At the r2SCAN+rVV10 level, the etch step *Zn + *OH + HF(g) + H2O(g) → *Zn-F + H2O(g) + H2O(g) (HF turning OH into H2O, with H2O as the proton's relay) on hydroxylated wurtzite ZnO(0001), with 5.6 bridging OH per nm² (1.08 nm² cell) (remark: other bonds change too; the polar slab has an unscreened field; the saddle covers only a later part of the step) shows a O-Zn distance at the transition state (a bond that the reaction breaks, longest of 3) of 3.82 Å.